DFT results

Calculations on a (10-10)-oriented IrNi5 surface (P-62m) (11.3 Å thick layer) with hybrid DFT (HSE06) (remark: doubtful: it includes the strain energy of another functional's geometry) yield a surface energy of 1.48 J/m2.
With DFT (PBEsol), we obtain for a (010)-oriented SrCuMnSe3 surface (P21/m) (5.9 Å thick layer) a surface energy of 0.55 J/m2.
With HISS+SOC, we obtain for a (100)-oriented HfNi2Cu surface (I4/mmm) (3.8 Å thick layer) (remark: doubtful: it includes the strain energy of another functional's geometry) a surface energy of 2.23 J/m2.
Calculations on a (11-20)-oriented Ru2PtNiAl4 surface (R-3m) (4.2 Å thick layer) with DFT (PBEsol) yield a surface energy of 2.20 J/m2.
With r2SCAN+rVV10+SOC, we obtain for a (100)-oriented CdHgS2 surface (P-4m2) (14.5 Å thick layer) (remark: doubtful: it includes the strain energy of another functional's geometry) a surface energy of 0.47 J/m2.
With TM, we obtain for a (10-10)-oriented Mg3Ir2PtIn3 surface (P-62m) (19.7 Å thick layer) (remark: doubtful: it includes the strain energy of another functional's geometry) a surface energy of 1.48 J/m2.
Calculations on a (10-11)-oriented YFe6Si6 surface (P6/mmm) (11.1 Å thick layer) with r2SCAN+rVV10 (remark: doubtful: it includes the strain energy of another functional's geometry) yield a surface energy of 2.10 J/m2.
With DFT (r2SCAN), we obtain for a (11-20)-oriented TiSi2C3 surface (P3m1) (6.3 Å thick layer) a surface energy of 2.36 J/m2.
Calculations on the (0001) surface of Ru2IrO6 (P-3m1) (8.2 Å film) with DFT-LDA (remark: doubtful: it includes the strain energy of another functional's geometry) yield a surface energy of 1.66 J/m2.
Calculations on the (010) surface of MnFe3Co (Imm2) (5.2 Å film) with hybrid DFT (HSE06) (remark: doubtful: it includes the strain energy of another functional's geometry) yield a surface energy of 0.69 J/m2.
With PET-OMat-S (machine-learned potential), we obtain for a (110)-oriented Ti2FeCoSb2 surface (I-42d) (4.1 Å thick layer) a surface energy of 1.49 J/m2.
With HSEsol, we obtain for a (11-20)-oriented MgBe2P2 surface (P-3m1) (5.4 Å thick layer) (remark: doubtful: it includes the strain energy of another functional's geometry) a surface energy of 1.12 J/m2.
Calculations on a (001)-oriented RuAsTe surface (P21/c) (11.7 Å thick layer) with DFT (r2SCAN) yield a surface energy of 1.12 J/m2.
With DFT (PBEsol), we obtain for a (10-10)-oriented MnFeAs surface (P-62m) (16.1 Å thick layer) a surface energy of 1.89 J/m2.
With DFT (PBEsol), we obtain for the (001) surface of CrB-type SrGe (Cmcm) (14.5 Å film) a surface energy of 0.65 J/m2.
Calculations on a (110)-oriented Au8Sn surface (I4/mmm) (12.5 Å thick layer) with DFT-LDA (remark: doubtful: it includes the strain energy of another functional's geometry) yield a surface energy of 1.67 J/m2.